Relaxed structures from a DFT study of Co on Ge's site at the perfect screw dislocation in Ge (Fd-3m)

They can include metastable forms and reference structures, such as a clean host or a free molecule. Learned potentials proposed many of the starting structures, and made any amorphous part.

The defect in the dipole's cell (CoGe575, charge -1, net moment 2 μB), relaxed in r2SCAN:
576
Lattice="21.2816 -19.7002 2.0054 20.7081 19.7002 -2.014 0 0 16.0607" pbc="T T T"
Ge 30.176 10.248 -1.008
Ge 27.845 9.464 -0.776
Ge 13.867 6.909 -0.658
Ge 13.869 9.369 -0.724
Ge 25.533 6.183 -0.564
Ge 16.187 10.212 -0.582
Ge 23.179 10.284 -0.568
Ge 25.488 13.586 -0.609
Ge 18.559 6.14 -0.486
Ge 20.875 6.982 -0.477
Ge 20.86 9.443 -0.522
Ge 16.18 12.673 -0.548
Ge 23.166 12.746 -0.515
Ge 18.496 13.511 -0.471
Ge 18.594 3.682 -0.338
Ge 18.466 15.971 -0.335
Ge 20.774 16.823 -0.312
Ge 20.703 19.279 -0.056
Ge 16.454 0.382 -0.029
Ge 40.791 0.405 0.004
Ge 14.195 -0.472 0.052
Ge 28.147 -0.341 0.105
Ge 5.833 0.47 0.086
Ge 25.777 -3.652 0.421
Ge 14.118 -2.937 0.375
Co 30.274 0.563 0.401
Ge 5.713 2.92 0.374
Ge 36.053 3.631 0.395
Ge 33.728 2.791 0.51
Ge 28.098 -2.798 0.6
Ge 8.047 3.67 0.63
Ge 11.828 -6.295 0.746
Ge 11.838 -3.875 0.668
Ge 8.046 6.15 0.734
Ge 30.455 -6.963 0.878
Ge 31.354 6.952 0.862
Ge 31.358 9.417 0.945
Ge 30.462 -9.432 0.955
Ge 10.359 9.423 1.012
Ge 9.474 -6.991 1.081
Ge 10.361 6.955 1.092
Ge 32.761 -6.129 1.218
Ge 29.028 3.733 1.209
Ge 29.018 6.185 1.178
Ge 12.692 10.208 1.232
Ge 32.741 -3.637 1.317
Ge 26.682 10.282 1.279
Ge 26.675 12.752 1.345
Ge 7.063 -2.776 1.439
Ge 12.757 2.799 1.407
Ge 15.053 6.11 1.399
Ge 17.362 9.405 1.442
Ge 24.353 9.466 1.421
Ge 15.003 13.496 1.444
Ge 22.049 6.166 1.539
Ge 17.374 6.945 1.494
Ge 24.367 7.005 1.454
Ge 19.68 10.245 1.485
Ge 19.666 12.704 1.529
Ge 21.98 13.546 1.518
Ge 4.748 -3.644 1.562
Ge 35.083 -2.916 1.584
Ge 26.726 2.887 1.582
Ge 15.076 3.647 1.553
Ge 10.756 -0.567 1.676
Ge 19.77 2.859 1.706
Ge 22.078 3.706 1.68
Ge 21.945 16.004 1.663
Ge 34.921 -0.466 1.876
Ge 26.695 0.423 1.923
Ge 17.55 -0.451 2.04
Ge 24.419 -0.405 1.993
Ge 2.281 0.438 1.988
Ge 12.974 0.371 1.967
Ge 19.853 0.404 1.987
Ge 37.258 0.38 1.983
Ge 6.972 -0.342 2.116
Ge 20.031 -16.839 2.273
Ge 22.339 -15.986 2.296
Ge 22.244 -3.699 2.308
Ge 17.6 -2.908 2.281
Ge 37.242 2.829 2.349
Ge 22.318 -13.527 2.433
Ge 19.958 -7 2.44
Ge 15.291 -3.754 2.384
Ge 24.551 -2.849 2.355
Ge 4.54 3.739 2.388
Ge 17.653 -12.763 2.475
Ge 24.633 -12.686 2.511
Ge 17.648 -10.301 2.527
Ge 24.634 -10.226 2.546
Ge 19.966 -9.46 2.484
Ge 15.302 -6.212 2.523
Ge 22.272 -6.156 2.453
Ge 15.333 -13.602 2.565
Ge 26.958 -6.923 2.628
Ge 10.626 -2.893 2.614
Ge 32.515 3.626 2.648
Ge 12.984 -9.501 2.732
Ge 26.95 -9.38 2.69
Ge 12.988 -7.049 2.74
Ge 29.316 -3.659 2.715
Ge 29.295 -6.127 2.831
Ge 9.201 3.007 2.765
Ge 32.537 6.095 2.798
Ge 30.079 0.501 2.877
Ge 9.102 0.596 3.049
Ge 30.177 10.256 3.008
Ge 33.969 -7.033 3.225
Ge 8.3 -6.133 3.16
Ge 30.175 2.916 3.192
Ge 11.55 6.116 3.171
Ge 8.315 -3.657 3.282
Ge 11.555 3.644 3.316
Ge 27.864 6.978 3.25
Ge 13.862 9.405 3.294
Ge 27.853 9.449 3.254
Ge 31.617 -2.862 3.377
Ge 13.874 6.937 3.362
Ge 16.188 10.22 3.432
Ge 23.175 10.275 3.444
Ge 25.483 13.574 3.393
Ge 18.55 6.133 3.527
Ge 25.535 6.185 3.455
Ge 20.868 6.976 3.534
Ge 20.855 9.436 3.49
Ge 16.175 12.681 3.464
Ge 23.163 12.736 3.496
Ge 18.491 13.52 3.544
Ge 36.265 -3.743 3.586
Ge 3.541 -2.839 3.631
Ge 16.269 2.821 3.621
Ge 25.559 3.727 3.583
Ge 38.576 -2.905 3.693
Ge 23.251 2.888 3.708
Ge 18.582 3.672 3.672
Ge 18.462 15.98 3.682
Ge 20.77 16.827 3.707
Ge 38.51 -0.447 3.931
Ge 27.983 -0.338 3.923
Ge 3.374 -0.394 3.984
Ge 21.023 -0.421 4.022
Ge 16.316 0.374 3.993
Ge 23.312 0.433 3.987
Ge 33.931 0.364 4.034
Ge 40.818 0.403 3.987
Ge 20.685 19.281 3.985
Ge 13.996 -0.488 4.102
Ge 5.634 0.457 4.066
Ge 23.517 -16.809 4.275
Ge 18.851 -16.028 4.316
Ge 18.769 -3.73 4.305
Ge 21.076 -2.876 4.283
Ge 18.791 -6.189 4.441
Ge 25.747 -3.647 4.431
Ge 14.114 -2.938 4.389
Ge 31.702 -0.539 4.361
Ge 5.711 2.92 4.39
Ge 36.054 3.644 4.423
Ge 18.83 -13.567 4.459
Ge 25.806 -13.504 4.521
Ge 21.146 -12.722 4.451
Ge 21.14 -10.261 4.494
Ge 23.458 -9.419 4.538
Ge 16.476 -7.029 4.518
Ge 23.452 -6.958 4.487
Ge 14.156 -12.792 4.622
Ge 16.477 -9.49 4.55
Ge 25.77 -6.112 4.587
Ge 11.781 -3.689 4.644
Ge 28.056 -2.778 4.557
Ge 33.734 2.799 4.558
Ge 28.128 -12.689 4.697
Ge 14.162 -10.335 4.69
Ge 28.129 -10.232 4.713
Ge 11.781 -6.169 4.747
Ge 7.991 3.858 4.686
Ge 8.002 6.278 4.765
Ge 30.467 -6.991 4.901
Ge 31.353 6.945 4.873
Ge 30.459 -9.45 4.972
Ge 10.365 9.425 5.031
Ge 31.355 9.412 4.955
Ge 9.467 -6.975 5.106
Ge 10.357 6.965 5.103
Ge 32.82 -6.295 5.231
Ge 29.04 6.137 5.23
Ge 32.826 -3.875 5.303
Ge 29.048 3.66 5.314
Ge 12.695 10.208 5.283
Ge 26.666 10.3 5.283
Ge 7.072 -2.818 5.42
Ge 15.052 6.096 5.413
Ge 24.348 9.465 5.436
Ge 26.66 12.759 5.359
Ge 12.768 2.762 5.455
Ge 17.373 6.94 5.51
Ge 24.358 7.005 5.467
Ge 17.361 9.404 5.456
Ge 19.682 10.244 5.498
Ge 19.668 12.706 5.541
Ge 15.013 13.487 5.473
Ge 21.986 13.549 5.53
Ge 4.752 -3.664 5.563
Ge 35.102 -2.935 5.605
Ge 26.717 2.912 5.607
Ge 15.084 3.627 5.573
Ge 22.042 6.168 5.55
Ge 9.07 0.549 5.692
Ge 19.762 2.859 5.716
Ge 22.07 3.709 5.689
Ge 21.953 16.011 5.675
Ge 35.175 -0.471 5.934
Ge 26.819 0.461 5.919
Ge 17.546 -0.454 6.004
Ge 6.852 -0.39 5.981
Ge 24.508 -0.39 6.019
Ge 19.832 0.404 5.973
Ge 37.433 0.377 6.012
Ge 12.86 0.327 6.131
Ge 2.28 0.435 6.054
Ge 20.039 -16.843 6.281
Ge 22.347 -15.995 6.306
Ge 22.249 -3.689 6.328
Ge 17.591 -2.909 6.287
Ge 22.325 -13.535 6.446
Ge 15.286 -3.759 6.402
Ge 24.56 -2.838 6.38
Ge 37.27 2.823 6.354
Ge 4.539 3.738 6.4
Ge 17.654 -12.755 6.492
Ge 24.64 -12.693 6.526
Ge 17.649 -10.295 6.544
Ge 19.967 -9.454 6.502
Ge 19.96 -6.994 6.46
Ge 15.301 -6.217 6.529
Ge 22.276 -6.15 6.47
Ge 15.336 -13.595 6.591
Ge 24.632 -10.234 6.56
Ge 26.949 -6.954 6.633
Ge 9.201 2.873 6.632
Ge 12.977 -9.497 6.716
Ge 26.958 -9.419 6.697
Ge 12.979 -7.037 6.703
Ge 29.265 -3.667 6.684
Ge 32.504 3.633 6.696
Ge 29.273 -6.136 6.829
Ge 10.628 -3.021 6.777
Ge 32.522 6.109 6.821
Ge 31.724 -0.623 6.97
Ge 30.174 10.251 7.02
Ge 10.728 -0.611 7.063
Ge 8.279 -6.13 7.184
Ge 31.619 -3.034 7.23
Ge 11.53 6.107 7.181
Ge 27.838 7.028 7.236
Ge 27.839 9.477 7.249
Ge 33.977 -7.038 7.299
Ge 8.276 -3.66 7.33
Ge 11.513 3.634 7.301
Ge 13.871 9.366 7.311
Ge 30.189 2.871 7.352
Ge 13.868 6.906 7.376
Ge 25.488 13.584 7.418
Ge 18.56 6.14 7.544
Ge 25.527 6.192 7.468
Ge 20.86 9.442 7.508
Ge 16.188 10.209 7.451
Ge 23.179 10.282 7.461
Ge 16.181 12.671 7.486
Ge 23.166 12.745 7.515
Ge 36.275 -3.755 7.605
Ge 3.56 -2.842 7.638
Ge 16.289 2.829 7.649
Ge 25.545 3.735 7.609
Ge 20.877 6.981 7.553
Ge 18.497 13.511 7.562
Ge 38.579 -2.908 7.722
Ge 23.236 2.892 7.719
Ge 18.597 3.682 7.693
Ge 18.467 15.97 7.701
Ge 20.773 16.823 7.722
Ge 33.848 0.321 7.894
Ge 38.531 -0.455 8.005
Ge 3.507 -0.394 8.01
Ge 20.984 -0.42 8.02
Ge 27.843 -0.391 8.044
Ge 16.459 0.382 8.003
Ge 23.282 0.435 7.97
Ge 40.811 0.406 8.033
Ge 20.699 19.278 7.986
Ge 14.198 -0.471 8.084
Ge 5.829 0.47 8.117
Ge 23.513 -16.807 8.3
Ge 18.867 -16.021 8.325
Ge 18.76 -3.724 8.318
Ge 21.066 -2.875 8.296
Ge 30.058 0.552 8.307
Ge 25.75 -3.664 8.448
Ge 14.119 -2.936 8.405
Ge 5.711 2.919 8.405
Ge 36.071 3.626 8.423
Ge 18.838 -13.563 8.47
Ge 25.809 -13.503 8.546
Ge 21.152 -12.72 8.461
Ge 21.143 -10.262 8.507
Ge 16.467 -7.029 8.535
Ge 23.452 -6.961 8.502
Ge 18.782 -6.185 8.456
Ge 33.757 2.761 8.544
Ge 14.146 -12.776 8.639
Ge 16.472 -9.489 8.567
Ge 23.46 -9.42 8.552
Ge 25.772 -6.126 8.598
Ge 28.068 -2.819 8.595
Ge 14.145 -10.307 8.703
Ge 11.839 -3.874 8.698
Ge 8.046 3.669 8.661
Ge 28.123 -12.667 8.764
Ge 28.126 -10.214 8.758
Ge 11.827 -6.294 8.775
Ge 8.045 6.148 8.765
Ge 30.46 -6.973 8.907
Ge 31.353 6.971 8.899
Ge 30.462 -9.44 8.985
Ge 10.358 9.419 9.044
Ge 31.36 9.432 8.975
Ge 9.473 -6.988 9.111
Ge 10.361 6.951 9.124
Ge 28.999 6.277 9.23
Ge 32.779 -6.18 9.256
Ge 32.778 -3.708 9.348
Ge 28.996 3.858 9.304
Ge 12.693 10.198 9.273
Ge 26.68 10.289 9.31
Ge 12.757 2.799 9.438
Ge 15.054 6.109 9.432
Ge 26.674 12.757 9.375
Ge 7.061 -2.776 9.468
Ge 17.375 6.944 9.525
Ge 24.366 7.008 9.489
Ge 17.363 9.404 9.475
Ge 24.353 9.469 9.453
Ge 19.681 10.244 9.516
Ge 15.004 13.489 9.483
Ge 21.981 13.545 9.549
Ge 4.747 -3.646 9.591
Ge 35.103 -2.935 9.618
Ge 26.717 2.92 9.621
Ge 15.076 3.647 9.585
Ge 22.05 6.167 9.572
Ge 19.666 12.703 9.562
Ge 10.757 -0.566 9.705
Ge 19.773 2.859 9.74
Ge 22.082 3.706 9.718
Ge 21.944 16.003 9.696
Ge 34.996 -0.484 9.914
Ge 24.384 -0.394 10.039
Ge 2.277 0.436 10.025
Ge 12.975 0.371 9.997
Ge 19.858 0.406 10.029
Ge 37.308 0.377 10.016
Ge 26.643 0.457 9.967
Ge 17.553 -0.449 10.076
Ge 6.97 -0.342 10.146
Ge 20.039 -16.838 10.3
Ge 22.344 -15.984 10.325
Ge 22.242 -3.696 10.34
Ge 17.601 -2.907 10.313
Ge 15.292 -3.752 10.415
Ge 24.547 -2.842 10.387
Ge 37.262 2.828 10.377
Ge 4.54 3.739 10.419
Ge 22.321 -13.526 10.462
Ge 17.656 -12.763 10.503
Ge 24.635 -12.685 10.541
Ge 19.966 -9.459 10.514
Ge 19.957 -6.999 10.471
Ge 22.271 -6.154 10.483
Ge 15.335 -13.605 10.594
Ge 17.649 -10.302 10.557
Ge 24.634 -10.225 10.576
Ge 15.303 -6.209 10.554
Ge 10.626 -2.892 10.644
Ge 26.95 -9.381 10.718
Ge 26.954 -6.922 10.655
Ge 29.301 -3.652 10.731
Ge 32.554 3.644 10.675
Ge 12.986 -9.494 10.762
Ge 12.99 -7.044 10.77
Ge 29.291 -6.125 10.849
Ge 9.201 3.006 10.795
Ge 32.548 6.114 10.826
Ge 30.088 0.611 10.917
Ge 30.177 10.269 11.041
Ge 9.101 0.596 11.078
Ge 8.299 -6.129 11.19
Ge 30.203 3.018 11.228
Ge 11.55 6.115 11.203
Ge 33.972 -7.046 11.273
Ge 8.315 -3.655 11.311
Ge 11.554 3.643 11.347
Ge 27.856 7.017 11.308
Ge 13.862 9.403 11.333
Ge 27.848 9.477 11.296
Ge 31.62 -2.904 11.357
Ge 13.874 6.935 11.397
Ge 25.484 13.574 11.425
Ge 25.536 6.194 11.494
Ge 20.856 9.435 11.521
Ge 16.189 10.218 11.466
Ge 23.175 10.276 11.477
Ge 16.175 12.677 11.501
Ge 23.164 12.736 11.528
Ge 36.264 -3.751 11.63
Ge 25.568 3.735 11.637
Ge 18.551 6.132 11.558
Ge 20.869 6.976 11.566
Ge 18.491 13.518 11.577
Ge 38.573 -2.908 11.732
Ge 3.541 -2.841 11.662
Ge 16.27 2.821 11.652
Ge 23.259 2.891 11.749
Ge 18.583 3.672 11.705
Ge 18.46 15.979 11.719
Ge 20.767 16.826 11.74
Ge 27.985 -0.319 11.926
Ge 38.495 -0.452 11.992
Ge 3.374 -0.396 12.018
Ge 16.315 0.374 12.025
Ge 33.969 0.385 12.037
Ge 40.806 0.4 12.035
Ge 20.682 19.28 12.024
Ge 13.995 -0.487 12.133
Ge 21.035 -0.415 12.07
Ge 23.329 0.439 12.054
Ge 5.633 0.458 12.099
Ge 31.755 -0.568 12.228
Ge 23.516 -16.809 12.307
Ge 18.864 -16.025 12.343
Ge 18.774 -3.726 12.338
Ge 21.082 -2.872 12.319
Ge 14.116 -2.936 12.42
Ge 5.71 2.921 12.422
Ge 36.078 3.654 12.444
Ge 18.835 -13.564 12.488
Ge 21.151 -12.718 12.48
Ge 21.143 -10.257 12.524
Ge 16.48 -7.025 12.548
Ge 23.457 -6.951 12.517
Ge 18.795 -6.184 12.473
Ge 25.752 -3.634 12.461
Ge 25.806 -13.504 12.552
Ge 14.168 -12.783 12.65
Ge 16.482 -9.484 12.581
Ge 23.462 -9.414 12.568
Ge 25.775 -6.104 12.616
Ge 28.066 -2.766 12.585
Ge 33.764 2.821 12.589
Ge 28.127 -12.688 12.728
Ge 14.167 -10.327 12.719
Ge 28.127 -10.23 12.743
Ge 11.781 -3.685 12.674
Ge 7.99 3.859 12.717
Ge 11.783 -6.164 12.777
Ge 8.001 6.279 12.796
Ge 30.458 -6.986 12.928
Ge 31.366 6.961 12.904
Ge 30.456 -9.447 12.999
Ge 31.36 9.424 12.983
Ge 9.467 -6.966 13.136
Ge 10.356 6.969 13.133
Ge 10.362 9.431 13.061
Ge 32.804 -6.28 13.264
Ge 32.8 -3.853 13.338
Ge 29.056 6.148 13.261
Ge 12.689 10.222 13.314
Ge 26.665 10.306 13.328
Ge 7.073 -2.818 13.45
Ge 29.091 3.673 13.381
Ge 15.052 6.094 13.444
Ge 26.66 12.764 13.396
Ge 12.767 2.761 13.485
Ge 17.373 6.939 13.541
Ge 24.358 7.007 13.505
Ge 17.363 9.402 13.488
Ge 24.348 9.467 13.469
Ge 19.683 10.243 13.529
Ge 15.006 13.493 13.503
Ge 4.754 -3.665 13.595
Ge 35.081 -2.933 13.64
Ge 26.756 2.906 13.647
Ge 15.084 3.626 13.604
Ge 22.042 6.17 13.584
Ge 19.67 12.705 13.572
Ge 21.988 13.549 13.561
Ge 9.071 0.549 13.721
Ge 19.763 2.86 13.747
Ge 22.071 3.711 13.725
Ge 21.955 16.01 13.705
Ge 17.546 -0.453 14.037
Ge 35.082 -0.474 14.008
Ge 6.854 -0.389 14.011
Ge 19.831 0.405 14.009
Ge 26.951 0.469 14.029
Ge 24.592 -0.37 14.072
Ge 2.278 0.435 14.088
Ge 37.367 0.373 14.066
Ge 12.857 0.326 14.161
Ge 20.037 -16.844 14.315
Ge 22.346 -15.997 14.338
Ge 17.593 -2.908 14.318
Ge 15.288 -3.757 14.433
Ge 22.267 -3.679 14.361
Ge 24.582 -2.822 14.42
Ge 37.259 2.824 14.393
Ge 4.538 3.739 14.431
Ge 22.324 -13.536 14.477
Ge 17.663 -12.749 14.52
Ge 19.974 -9.447 14.532
Ge 19.969 -6.987 14.491
Ge 22.286 -6.14 14.502
Ge 15.346 -13.586 14.619
Ge 24.639 -12.693 14.557
Ge 17.656 -10.288 14.574
Ge 24.631 -10.234 14.591
Ge 15.304 -6.214 14.56
Ge 12.983 -9.49 14.746
Ge 26.956 -9.418 14.727
Ge 12.982 -7.031 14.733
Ge 26.946 -6.952 14.664
Ge 29.252 -3.665 14.726
Ge 9.202 2.873 14.662
Ge 32.518 3.672 14.689
Ge 10.628 -3.02 14.808
Ge 31.481 -0.516 14.801
Ge 32.549 6.132 14.844
Ge 29.266 -6.134 14.858
Ge 10.727 -0.611 15.094
Ge 8.279 -6.128 15.217
Ge 31.579 -2.942 15.237
Ge 11.53 6.11 15.21
Ge 33.963 -7.017 15.333
Ge 30.289 2.686 15.29
Ge 11.514 3.636 15.33
Ge 27.849 7.009 15.275
Ge 8.276 -3.658 15.361
Ge 36.259 -3.749 15.639
Ge 25.555 3.725 15.64
Ge 3.562 -2.842 15.668
Ge 16.288 2.828 15.678
Ge 23.244 2.891 15.748
Ge 38.566 -2.906 15.753
Ge 38.502 -0.452 16.042
Ge 3.513 -0.393 16.039
Ge 21.001 -0.418 16.047
Ge 33.664 0.348 15.957
Ge 23.307 0.434 15.998
Ge 23.511 -16.807 16.333
Ge 18.766 -3.72 16.348
Ge 21.073 -2.872 16.325
Ge 18.86 -16.025 16.358
Ge 18.835 -13.565 16.502
Ge 21.15 -12.721 16.492
Ge 21.144 -10.261 16.538
Ge 23.459 -6.957 16.534
Ge 18.788 -6.179 16.486
Ge 25.809 -13.502 16.577
Ge 16.481 -9.479 16.597
Ge 23.461 -9.418 16.583
Ge 16.473 -7.021 16.565
Ge 25.78 -6.117 16.631
Ge 14.163 -12.756 16.667
Ge 14.156 -10.293 16.732
Ge 28.123 -12.664 16.794
Ge 28.126 -10.21 16.789
